At the r2SCAN+rVV10 level, polar orthorhombic Hf0.5Zr0.5O2 (space group 29) with cation-site Lu at 6.25% and compensating O vacancies on 1.56% of the O sublattice (clamped to the polar phase's (001) plane at -2% biaxial strain, in its own lowest orientation, one quasi-random Hf15Zr15Lu2O63 cell) (remark: not checked against measurements) shows a film energy relative to the polar orthorhombic phase (Pca2_1) film of -25.2 meV per formula unit.
At the PBEsol on HSE06 geometries level, Si on Hf's site next to Si on Hf's site in monoclinic HfO2 (P21/c) (charge -1, spin 1/2, about C1 symmetry, nucleus: O with 1 Si at 1.70 Å and 2 Hf at 2.11 to 2.15 Å, 1.7 Å from the atom with the most spin) (remark: this charge is never the stable one) shows an a_iso(¹⁷O) of -27.1 MHz, an axial component of the ¹⁷O hyperfine tensor, (A∥ − A_iso)/2 of -7.71 MHz, an e²qQ/h for ¹⁷O of 2.15 MHz and a net unpaired spin inside the atomic Voronoi polyhedron of 0.048 electrons.
At the ωB97M-V/SMD//B3LYP-D4 level, the second intermediate of Si–N bond scission in Si(NH2)3–NHSiF3 (silicon nitride cluster model) by HF plus H3O⁺ in aqueous solution (3 further explicit waters, etchant at 1 mol/L, its parts already together, associative path; at this point: adduct) shows a Si(central)–N(leaving) Wiberg index of 0.74 and a Wiberg bond index of the newly formed Si–F bond of 0.48.
According to r2SCAN+rVV10 on rev-vdW-DF2 geometries, an ordered monolayer of the thiol C18H38S (R-SH → RS* + ½ H2, R = octadecyl) on bare (001) face of tetragonal W2N adopting the β-Mo2N structure (5.46 molecules per nm², 1 per cell) (remark: not checked against measurements; the uncoated surface has a lower, rebuilt form) has a grafting energy per molecule from the vapour onto the ungrafted surface (favourable when negative) of -3.82 eV.
According to r2SCAN ΔSCF on HSE06 geometries, an O atom (bonded to 2 Si at 1.63 Å with an angle of 131°; 4.9 Å from the defect's centre; 5.5 Å into the amorphous SiO2 from the other interface) at an O vacancy (charge 0; 3.0 Å into the amorphous SiO2 from the interface) in a stack of amorphous SiO2 on amorphous InGaZnO4 (remark: atoms' shifts narrowly missed their lab check; one small model of the interface; includes this model's interface dipole) has an O 1s core-level shift with respect to the mean binding energy in the interior of a-InGaZnO4 without the defect of 1.53 eV.
At the PBEsol + Boltzmann transport level, Sn4AuNi2 (R-3m, #166) (remark: the same calculation in r2SCAN missed its lab check) shows an electrical resistivity due to phonon scattering at 673 K, current along a of 19.4 μΩ·cm, a phonon-limited electrical resistivity along c at 673 K of 43.0 μΩ·cm and a direction-averaged phonon-limited resistivity at 673 K of 23.8 μΩ·cm.
According to r2SCAN, polar orthorhombic (Pca21) ZrO2 ((011) film at -3% biaxial strain, uniform polarization reversal through the tetragonal structure) (remark: not checked against measurements) has a barrier height for polarization switching of 29.7 meV per formula unit and a half the switched polarization along c of 57.8 μC cm⁻².
At the RPBE ΔSCF on r2SCAN+rVV10 geometries level, an O atom (bonded to H and C, and to Rh of the surface) of intact adsorbed tBuOH on bare Rh(111) surface (coverage 1.01 per nm²) (remark: not checked against measurements) shows a core-level O 1s binding-energy shift (relative to O bonded to H and C in gaseous tBuOH, after adding the adsorbate-free surface's work function) of -0.69 eV.
According to ωB97X-D3(BJ), the product complex of the gas-phase ligand exchange InHCl2 + AlH3 → InH2Cl + AlH2Cl (singlet) has an entropy change from the isolated reactants at 298 K and 1 bar of -141.4 J/(mol K), a bond length d_In–Al of the additional bond between the two reacting species of 2.97 Å, a Mayer bond order of the additional In–Al bond between the two reactants of 0.19, a bond length d_In–H of the additional bond between the two reacting species of 1.90 Å, a Mayer bond order of the additional In–H bond between the two reactants of 0.41 and a bond length d_Cl–Al of the additional bond between the two reacting species of 2.23 Å.
According to transition-state theory on RPBE with r2SCAN+rVV10's prefactor, a single Zr atom adsorbed on Au(111) (remark: the same calculation in r2SCAN+rVV10 missed its lab check on barriers; the adatom is metastable, as it's lower once it enters or rearranges the surface; the prefactor is assumed, and may be tenfold off; only a scale, as the barrier is under 3 kT) has an exchange frequency per pathway with a surface atom at 100 °C of 3.5e+11 s⁻¹, an exchange frequency per pathway with a surface atom at 250 °C of 7.1e+11 s⁻¹ and an exchange frequency per pathway with a surface atom at 400 °C of 1e+12 s⁻¹.
According to r2SCAN+rVV10 on rescaled r2SCAN geometries, an oxygen interstitial defect in CoSi2 (Fm-3m, #225) (another low site, O next to 2 Si and 2 Co, 1.33 Å from the nearest ideal Si site) (remark: not checked against measurements) has an energy above the r2SCAN most stable configuration, 2-fold Si-coordinated O with host Co shifted from its lattice positions, ZPE not included of 0.05 eV.
At the r2SCAN+rVV10 level, the band of the O-H stretch of weakly hydrogen-bonded OH bonded to Si (the lower in wavenumber of 2 such; one mode per cell) at the reacting site after the step O-Ru(C5H5)* + H2O + H2O → O-Ru(OH)* + CpH + H2O (earlier: RuCp2 binds at O-H and loses Cp as CpH) on Q³ α-cristobalite SiO2(101) surface (4.9 SiOH nm⁻²) (1.6 nm² cell) (remark: the product may have lower forms) shows a bond length averaged over the stretching bonds of 0.968 Å, a Cartesian harmonic force constant k coupling the two atoms along their bond of 47.5 eV/Å² and a length of the H···O hydrogen bond of 2.40 Å.
At the transition-state theory on PBEsol with r2SCAN+rVV10's prefactor level, an isolated Al adatom on strained Cu(110) (in-plane εxx = εyy = −3%) (remark: not checked against measurements; the adatom is metastable, as it's lower once it enters or rearranges the surface; the prefactor is assumed, and may be tenfold off) shows an adatom hop rate per path along the easy diffusion direction at 25 °C of 2.3e+10 s⁻¹, an adatom hop rate per path along the easy diffusion direction at 100 °C of 7.3e+10 s⁻¹ and an adatom hop rate per path along the easy diffusion direction at 250 °C of 2.7e+11 s⁻¹.
According to RPBE//rev-vdW-DF2, TaCl5 adsorbed on the Si-terminated (10-12) face of TaSi2 after preadsorption of 6.5 CH3 species per nm² (1.53 nm² cell) (remark: a rough estimate, and no saddle; the path's top lies elsewhere) has an energy cost of forcing the molecule through the layer, with respect to the gas of 2.06 eV.
At the r2SCAN on HSE06 geometries level, the silver–tin complex (Ag_Zn–Sn_Zn) in zincite (ZnO) (charge +2, spin 1/2, about C1 symmetry, nucleus: Zn with 4 O at 1.96 to 1.98 Å, 3.44 Å from the atom with the most spin) (remark: the isotropic part lacks core polarization) shows an isotropic hyperfine coupling constant of ⁶⁷Zn of -7.41 MHz and a Zn-67 anisotropic HFCC A_dip (A∥ = A_iso + 2A_dip) of -1.15 MHz.
According to r2SCAN+rVV10, Hf0.5Zr0.5O2, tetragonal, S.G. P42/nmc, 6.25% of cation sites occupied by Sn (clamped to the polar phase's (111) plane at -2% biaxial strain, in its own lowest orientation, one quasi-random Hf15Zr15Sn2O64 cell) (remark: the tetragonal cell is distorted, and is tetragonal only on average) has a mean Born effective charge on Sn atoms of 4.46 e, a mean Born effective charge on Hf atoms of 5.12 e, a mean Born effective charge on Zr atoms of 5.23 e and a mean Born effective charge on O atoms of -2.57 e.
At the r2SCAN level, one sulfur atom introduced into the amorphous WN structure (mean over cells, without zero-point energy) (remark: not checked against measurements; the glass itself settled at a site, which makes this unsure; a most stable site has a host atom moved to another place, and a lower one may have been missed; a learned potential made the glass) shows a solution energy E_sol at the lowest-energy site (per atom, referenced to triplet S2 gas) of -0.95 eV.
According to RPBE, S transport along the (10-12)/[1-210] symmetric tilt grain boundary in hexagonal close-packed Ru (remark: the same calculation in r2SCAN missed its lab check) has a segregation energy referenced to the solute's lowest-energy site in bulk Ru (negative values favor segregation) of -1.32 eV.
According to ωB97M-V/SMD//B3LYP-D4, the breaking of the Si-O bond in a cluster model of SiO2, SiF3-OSiH3, on reaction with F⁻ in the aqueous phase (3 further explicit waters, etchant at 1 mol/L, an alternative to the lowest path found, associative path) (remark: this method missed its lab check; rough, as a constrained structure stands in for a saddle) has a free energy of activation ΔG_act (25 °C, max. rise from reactants or any prior minimum) of 39.6 kJ/mol.
According to HSE06, vacancy-compensated, anion-doped Pca2₁ ZrO2 with C on 1.56% of anion sites and 1.56% of O sites empty (stress-free, Zr32CO62 cell, single domain, axis 1 the long one and 3 along the polarization as counted from fluorite) (remark: not checked against measurements) has a stiffness coefficient C44 of 81 GPa, a stiffness coefficient C55 of 71 GPa and a stiffness coefficient C66 of 104 GPa.
At the optB88-vdW on rev-vdW-DF2 geometries level, an ordered monolayer of C6H6O (R-OH → RO* + ½ H2, R = phenyl) on bare Ta(110) (5.21 molecules per nm², 2 per cell) (remark: not checked against measurements) shows a grafting energy per molecule from the vapour onto the ungrafted surface (favourable when negative) of -2.46 eV.
According to r2SCAN, an O atom (bonded to 3 Ga; 2.46 Å from the defect) at interstitial H (charge -1; as a hydroxyl; nearest metals Ga at 2.3 Å, Ga at 2.4 Å, Ga at 2.6 Å, Ga at 3.0 Å and In at 3.3 Å) in amorphous oxide of In and Ga in the atomic ratio 1:2 (remark: such values missed their lab check; a learned potential made the glass; metals trap two of the electrons, and in HSE06 such forms are almost never as stable as charge +1) has a C_Q (e²qQ/h) of ¹⁷O of 6.74 MHz and an EFG asymmetry parameter η of 0.13.
According to HSE06 (relaxed in HSE06), an interstitial H2 molecule in amorphous In-Ga-Zn oxide (In:Ga:Zn = 3:2:1) (mean over sites beside voids) (remark: a learned potential made the glass; not checked against measurements) has a lowest single-hop diffusion barrier for H2 (q = 0) of 0.91 eV.
According to PBEsol, polar orthorhombic Hf0.5Zr0.5O2 (space group 29) with cation-site Mg at 6.25% and compensating O vacancies on 3.12% of the O sublattice ((111) film at -2% biaxial strain, one quasi-random Hf15Zr15Mg2O62 cell, uniform polarization reversal through the tetragonal structure) (remark: not checked against measurements; the tetragonal structure is distorted) has a barrier height for polarization switching of 22.1 meV per formula unit, an E_reversed − E_initial (dopants fixed in place) of 13.7 meV per formula unit and a half the switched polarization along c of 44.9 μC cm⁻².